Simulation summary

Sr2SbBr [I41/amd], (100) surface, 9.7 Å film
functional: DFT-PBEsol
ionisation energy: 3.48 eV